First-principles data

formula, space group, functional, remark, "E_mix (ref. PbTe and HgTe, both Fm-3m) [meV/atom]"
HgPb3Te4, Pm-3m, PET-OMat-S (machine-learned potential), doubtful: the cell and its end members may not have kept one structure, 21.69